Calculations on BaSrCd2Bi2H2 in P4mm (1 + 1 superlattice) with r2SCAN+D4 yield a volume per atom of 25.1 Å³/atom.